Relaxed structures from a DFT study of one impact of a neutral 25 eV Ar atom on α-quartz SiO2(0001) with 9.7 geminal silanols per nm², after adding 2.8 HF per nm²; incident along the normal, aimed at a point 0.1 Å from the highest Si atom, on a line that passes 1.57 Å from H 1.6 Å above the top and 1.78 Å from O 1.6 Å above the top

They can include metastable forms, forms that only their symmetry keeps from distorting, and reference structures, such as a clean host or a free molecule. Many lattices were held, and may come from another functional. Learned potentials proposed many of the starting structures, and made any amorphous part.

A slab after an impact (4 F, 28 H, 82 O and 35 Si atoms), relaxed in r2SCAN with the first 49 atoms held:
149
Lattice="6.4392 11.153 0 -12.8783 0 0 0 0 25.8" pbc="T T F"
O -7.98 0.035 2
H 0.004 0.703 2.009
O 0.299 1.628 2
H -4.596 2.296 2.009
O -4.301 3.221 2
H -9.195 3.89 2.009
O -8.9 4.815 2
H -0.916 5.483 2.009
O -0.621 6.408 2
H -5.515 7.076 2.009
O -5.221 8.001 2
H 2.764 8.669 2.009
O 3.058 9.595 2
H -1.836 10.263 2.009
H -6.244 0.006 2.192
H -10.844 1.599 2.192
H -2.565 3.192 2.192
H -7.164 4.786 2.192
H 1.115 6.379 2.192
H -3.485 7.972 2.192
H 4.794 9.565 2.192
O -5.337 0.274 2.441
O -9.937 1.867 2.441
O -1.658 3.46 2.441
O -6.257 5.053 2.441
O 2.022 6.647 2.441
O -2.578 8.24 2.441
O -7.177 9.833 2.441
Si -8.772 0.968 3.098
Si -0.493 2.562 3.098
Si -5.092 4.155 3.098
Si 3.187 5.748 3.098
Si -1.413 7.341 3.098
Si -6.012 8.935 3.098
Si 2.267 10.528 3.098
O -3.202 0.513 3.697
O -7.801 2.107 3.697
O 0.478 3.7 3.697
O -4.122 5.293 3.697
O -8.721 6.887 3.697
O -0.442 8.48 3.697
O -5.042 10.073 3.697
O -0.869 1.538 4.291
O -5.468 3.131 4.291
O -10.068 4.724 4.291
O -1.789 6.317 4.291
O -6.388 7.911 4.291
O 1.891 9.504 4.291
O -2.709 11.097 4.291
Si -2.13 0.724 4.9
Si -6.741 2.341 4.903
Si 1.549 3.907 4.895
Si -3.052 5.508 4.896
Si -7.657 7.114 4.9
Si 0.634 8.682 4.886
Si -3.955 10.266 4.877
O -3.435 8.828 5.388
O -6.248 0.922 5.495
O -10.871 2.477 5.491
O -2.559 4.098 5.505
O -7.212 5.689 5.506
O 1.111 7.265 5.484
O 4.806 10.472 5.526
O -2.823 1.556 6.104
O -7.421 3.178 6.121
O 0.884 4.732 6.12
O -3.742 6.337 6.109
O 4.581 7.948 6.131
O -0.053 9.509 6.094
O -4.612 11.071 6.121
Si -3.747 7.86 6.648
Si -11.126 1.428 6.695
Si -2.821 3.051 6.711
Si -7.447 4.675 6.742
Si 0.838 6.237 6.702
Si -0.089 11.009 6.675
Si 4.532 9.439 6.75
O -7.994 0.064 7.318
O -5.191 8.201 7.273
O 0.296 1.585 7.375
O -4.267 3.287 7.397
O -0.622 6.451 7.366
O 3.05 9.62 7.374
O -8.837 4.906 7.535
O -5.404 0.072 7.813
O -9.973 1.701 7.8
O -1.655 3.246 7.815
O -6.244 4.939 7.79
O 1.981 6.5 7.809
O -2.623 8.09 7.786
O -7.249 9.662 7.931
Si -8.675 1.001 8.439
Si -0.398 2.507 8.517
Si -4.98 4.243 8.492
Si -1.34 7.397 8.466
Si -5.9 8.97 8.51
Si 2.319 10.528 8.495
Si 3.231 5.843 8.586
O -7.595 2.101 8.946
O -3.093 0.507 8.998
O 0.698 3.566 9.038
O -3.93 5.344 9.033
O -0.307 8.528 8.97
O -8.701 7.014 9.176
O -4.92 10.067 9.18
O -6.275 7.887 9.645
O -9.082 0.142 9.741
O -0.877 1.639 9.805
O -5.469 3.413 9.801
O -1.761 6.575 9.794
O 1.872 9.674 9.807
O 2.712 4.991 9.851
Si -6.642 2.395 10.216
Si -2.19 0.827 10.3
Si -2.925 5.581 10.28
Si -7.555 7.164 10.313
Si 0.552 8.883 10.288
Si 1.544 3.997 10.364
Si -3.877 10.45 10.366
F -7.06 5.721 10.748
O -5.852 1.153 10.871
O -2.161 4.287 10.855
O -10.497 2.745 11.042
H -6.304 0.301 11.118
H -9.532 2.886 11.103
H -2.61 3.428 11.088
F 1.018 7.587 11.056
O -3.16 9.178 11.069
O 4.656 10.609 11.054
H -4.02 1.62 11.295
O -3.057 1.828 11.276
F -7.632 3.041 11.292
H -0.406 4.561 11.287
H -1.306 9.606 11.313
O -0.34 9.821 11.279
H -10.917 1.206 11.371
O -11.081 0.222 11.472
O 0.558 4.593 11.479
F -3.761 6.252 11.454
H 4.486 8.815 11.493
O -8.067 7.901 11.65
H -3.726 8.748 11.782
H 5.244 10.68 11.866
H -5.762 10.96 12.607
H -5.181 7.399 12.653
O -4.885 8.287 12.908
H -5.693 8.829 13.038
O -6.542 10.557 13.094
H 6.186 11.094 13.885
